Within derived from HSE06, and from the study of doping limits (r²SCAN, against HSE06's band edges), orthorhombic CaTiO3 (Pnma) is found to have a width of the Fermi-level window between the doping limits of 3.63 eV.
Within derived from HSE06, and from the study of doping limits (r²SCAN, against HSE06's band edges), Li2BaSiS4 (I-42m) is found to have a width of the Fermi-level window between the doping limits of 2.66 eV.
Sc2TeS2 (Immm) was studied in derived from HSE06, and from the study of doping limits (r²SCAN, against HSE06's band edges), where its width of the Fermi-level window between the doping limits equals 1.45 eV.
Within derived from HSE06, and from the study of doping limits (r²SCAN+rVV10, against HSE06's band edges), ZnCu2SiTeS3 (P1) is found to have a width of the Fermi-level window between the doping limits of 0.68 eV.
MgNaSb (P4/nmm) was studied in derived from HSE06, and from the study of doping limits (r²SCAN, against HSE06's band edges), where its width of the Fermi-level window between the doping limits equals 1.93 eV.
ZnYPO (R-3m) was studied in derived from HSE06, and from the study of doping limits (r²SCAN+rVV10, against HSE06's band edges), where its width of the Fermi-level window between the doping limits equals 2.14 eV.
Within derived from HSE06, and from the study of doping limits (r²SCAN+rVV10, against HSE06's band edges), GaHgSbTe (R3m) is found to have a width of the Fermi-level window between the doping limits of 0.39 eV.
Within derived from HSE06, and from the study of doping limits (r²SCAN+rVV10, against HSE06's band edges), TaCu3Te3S (R3m) is found to have a width of the Fermi-level window between the doping limits of 1.51 eV.